Ba5Sc6O14 in Cmc21, (001) surface
functional: r2SCAN meta-GGA
E_surf: 0.73 J m-2

(001)-oriented KNd₂CuS₄ surface in Cmcm, No. 63
functional: r2SCAN+rVV10
E_surf: 0.65 J m-2

(221)-oriented ytterbium tetraboride surface in P4/mbm, No. 127
functional: r2SCAN+rVV10
E_surf: 2.26 J m-2

(11̄0)-oriented Sr₂FeN₂ surface in P1̄, No. 2
functional: r2SCAN meta-GGA
remark: may be polar
E_surf: 0.84 J m-2